Calculated properties

With DFT (PBEsol), we obtain for scheelite-type HfSiO4 [I41/a] (-1.2% biaxial strain in the (110) plane) a strain energy per atom of 3.815 meV atom⁻¹ and an average in-plane stress (σxx + σyy)/2 (tensile > 0) of -5.303 GPa.
Calculations on hexagonal close-packed Al (+1.6% uniaxial strain along [0001]) with MS2 (remark: doubtful) yield a strain energy per atom of 1.570 meV atom⁻¹.
With EAM (force field), we obtain for the Ti-Cu-Al compound TiCu2Al [Fm-3m] (+1.5% uniaxial strain along [110]) a strain energy per atom of -0.650 meV atom⁻¹ and a longitudinal stress in uniaxial tension (+) or compression (−) of -0.544 GPa.
Calculations on AlBN2 [P3m1] (+2.25% shear strain between [11-20] and [1-100]) with r2SCAN meta-GGA yield a strain energy per atom of 1.735 meV atom⁻¹ and a σ_shear of 2.953 GPa.
Calculations on YScV2O8 [I-4] (+1.5% biaxial strain in the (001) plane) with r2SCAN meta-GGA yield a strain energy per atom of 4.658 meV atom⁻¹ and an average in-plane stress (σxx + σyy)/2 (tensile > 0) of 4.346 GPa.
With DFT (PBEsol), we obtain for LiNbO3-type TiMgO3 [R3c] (-1.5% uniaxial strain along [0001]) a strain energy per atom of 1.734 meV atom⁻¹ and a longitudinal stress in uniaxial tension (+) or compression (−) of -3.383 GPa.
Calculations on SnSi2Ge3 [I-4m2] (-2% uniaxial strain along [001]) with WC yield a strain energy per atom of 2.619 meV atom⁻¹ and a longitudinal stress in uniaxial tension (+) or compression (−) of -1.689 GPa.
Calculations on ZnO [R3m] (+3% uniaxial strain along [0001]) with PET-OMat-S (machine-learned potential) yield a strain energy per atom of 5.281 meV atom⁻¹ and a longitudinal stress in uniaxial tension (+) or compression (−) of 4.761 GPa.
With PET-MAD-S 1.6 (machine-learned potential), we obtain for CV2 [P-3m1] (-2.4% uniaxial strain along [11-20]) a strain energy per atom of 8.770 meV atom⁻¹ and a longitudinal stress in uniaxial tension (+) or compression (−) of -10.79 GPa.
Calculations on MoNi4 [I4/m] (-1.5% biaxial strain in the (001) plane) with SevenNet-0 (machine-learned potential) yield a strain energy per atom of 2.545 meV atom⁻¹ and an average in-plane stress (σxx + σyy)/2 (tensile > 0) of -2.438 GPa.
With PBEsol+D3, we obtain for Cs2SrCdCl6 [Fm-3m] (+1.6% biaxial strain in the (110) plane, other dimensions held) a strain energy per atom of 3.626 meV atom⁻¹ and an average in-plane stress (σxx + σyy)/2 (tensile > 0) of 1.122 GPa.
Calculations on InVO4 [Cmcm] (-1.5% biaxial strain in the (100) plane) with PET-MAD-S 1.6+D3(BJ) (machine-learned potential) yield a strain energy per atom of 2.387 meV atom⁻¹ and an average in-plane stress (σxx + σyy)/2 (tensile > 0) of -1.877 GPa.
Calculations on the magnesium zinc oxide MgZnO2 [P-6m2] (+1% biaxial strain in the (10-10) plane) with rigid-ion Morse (force field) yield a strain energy per atom of 1.014 meV atom⁻¹ and an average in-plane stress (σxx + σyy)/2 (tensile > 0) of 1.454 GPa.
With r2SCAN meta-GGA, we obtain for the magnesium mercury zinc selenide Mg2HgZn2Se5 [R3m] (+1% uniaxial strain along [11-20]) a strain energy per atom of 0.435 meV atom⁻¹ and a longitudinal stress in uniaxial tension (+) or compression (−) of 0.546 GPa.
With PET-OMat-S+D3(BJ) (machine-learned potential), we obtain for the lithium tantalum oxide Li7TaO6 [R3] (+2.4% biaxial strain in the (0001) plane, other dimensions held) a strain energy per atom of 7.274 meV atom⁻¹ and an average in-plane stress (σxx + σyy)/2 (tensile > 0) of 5.096 GPa.
With DFT (PBEsol), we obtain for scheelite-type MoBaO4 [I41/a] (+0.75% biaxial strain in the (001) plane) a strain energy per atom of 0.593 meV atom⁻¹ and an average in-plane stress (σxx + σyy)/2 (tensile > 0) of 0.767 GPa.